Simulation summary

α-SnS in #62 by r²SCAN+rVV10 => hole DOS effective mass 0.51 m_e, hole effective density of states (Nv) at 300 K 9.1e+18 cm⁻³, energy offset between the first and second valence bands 0.37 eV
Cs3AgSn2Cl9 in P-3m1 by r²SCAN+rVV10 => Ag-4d N(EF) per eV per Ag atom 0.26, Sn-5s N(EF) per eV per Sn atom 0.61, Sn-5p N(EF) per eV per Sn atom 0.086, Cl-3p N(EF) per eV per Cl atom 0.20
NdB2C2 in P4/mbm by DFT (r2SCAN) => shear modulus of elasticity 129 GPa, Young's modulus E 311 GPa, Poisson's ratio σ 0.21, ρ 5.68 g/cm3, bulk modulus 160 GPa, elastic anisotropy index Aᵁ 0.71
Y4SiCBi in #63 by DFT (r2SCAN) => Re εr at 633 nm wavelength 8.4, imaginary relative permittivity (2nk) at 633 nm 12
BaCaVO9P2 in #14 by r²SCAN+U => electron DOS effective mass 11 m_e, effective DOS Nc (T = 300 K) 8.6e+20 cm⁻³, energy of the next same-spin conduction band above the lowest conduction band 0.00 eV, energy of the opposite-spin conduction band minimum above the CBM 0.75 eV, effective mass (holes) 26 m_e, hole DOS effective mass 9.7 m_e
ordered Zr0.5Ti0.5Si in #26 by DFT (r2SCAN) => calculated band gap Eg 0.00 eV
SnIn5La6 in #71 by DFT (r2SCAN) => volume-normalized absorption cross section of a small nanosphere in water (400–700 nm) 19 μm²/μm³, volume-normalized absorption cross section of a small nanosphere in water (700–1350 nm) 4.0 μm²/μm³
AlCsF4 in #189 by r²SCAN shifted to the HSE06 gap => no(589 nm) 1.45, refractive index along the c axis at 589 nm 1.46
Zr5InS8 in #12 by DFT (r2SCAN) => wavelength of the dip in R(λ) 580 nm, R at the reflectance dip 19 %
Hf3B3C in #63 by DFT (r2SCAN) => plasma energy 3.41 eV, rms band velocity at the Fermi level 4.51 ×10⁵ m/s, product of resistivity and mean free path 20.7 ×10⁻¹⁶ Ω m², plasma frequency along the direction where it is lowest 2.37 eV, ħω_p (max) 4.14 eV, resistivity × MFP along the best axis 15.4 ×10⁻¹⁶ Ω m²
VYbO3 in #2 by r²SCAN+U => ρλ along the worst axis 190 ×10⁻¹⁶ Ω m², spin polarisation of the current 100 %
Ge2O3 in #148 by r²SCAN+rVV10 => energy offset between the first and second valence bands 2.10 eV
MnCaNa2Br6 in #146 by hybrid DFT (HSE06) => maximum magnitude of the atomic-sphere moment μ(Mn) 4.57 μB
NiGe3P4 in I-42m by DFT (r2SCAN) => bulk-to-shear modulus ratio 1.55, longitudinal sound velocity 6.24 km s⁻¹, shear-wave speed cs 3.67 km s⁻¹, Debye sound velocity vD 4.07 km s⁻¹, Debye characteristic temperature 455 K, κph,min 1.1 W/m-K
GaBa2 in #139 by r²SCAN+rVV10 => hyperbolic bandwidth 0.00 eV, average imaginary part of the interband relative permittivity (800–2500 nm) 22
NpSeBr9 in #11 by r²SCAN+rVV10 => Vzz(Se) -13.8 ×10²¹ V/m², quadrupole asymmetry parameter for selenium 0.30